DFT results

Q: What does PET-OMAD-S (machine-learned potential) give for the (010) surface plane of orthorhombic BaLaBi (space group #44) (10.4 Å thick layer)?
A: The γ_surf is 0.37 J/m^2.

Q: What does PBE give for the (110) surface plane of galena (PbS) (6.4 Å thick layer)?
A: The γ_surf is 0.57 J/m^2.

Q: What does PBEsol give for the (100) surface of Ga2AlPAs2 (space group I-4m2) (7.9 Å film)?
A: The γ_surf is 0.78 J/m^2.

Q: What does PET-OMat-S (machine-learned potential) give for the (100) surface of PtNi3 (space group C2/m) (8.5 Å film)?
A: The γ_surf is 1.85 J/m^2.

Task: estimate the r²SCAN result for the (110) surface plane of tetragonal Nb2Cr2CN (space group #99) (6.4 Å thick layer).
Answer: γ_surf 2.04 J/m^2

Task: estimate the PET-MAD-S 1.6 (machine-learned potential) result for the (100) surface plane of tetragonal NaFeAs (space group #129) (5.8 Å thick layer).
Answer: γ_surf 1.11 J/m^2

Q: What does LDA give for the (11-20) surface of ScAlN2 (space group P-6m2) (5.2 Å film)?
A: The γ_surf is 1.70 J/m^2.

Task: estimate the PBE result for the (100) surface plane of tetragonal BaSrZr2O6 (space group #121) (5.9 Å thick layer).
Answer: γ_surf 0.85 J/m^2

Task: estimate the PBEsol result for the (0001) surface plane of 1T-Li2MnO2 (5.2 Å thick layer).
Answer: γ_surf 0.48 J/m^2

Q: What does Stillinger-Weber (force field) give for the (110) surface plane of zinc-blende ZnS (15.1 Å thick layer)?
A: The γ_surf is 1.19 J/m^2.

Task: estimate the PET-OMAD-S (machine-learned potential) result for the (0001) surface plane of rhombohedral BaPb3 (space group #166) (5.7 Å thick layer).
Answer: γ_surf 0.30 J/m^2

Task: estimate the MACE-MPA-0 (machine-learned potential) result for the (100) surface plane of tetragonal MnFeNi2 (space group #119) (5.3 Å thick layer).
Answer: γ_surf 2.20 J/m^2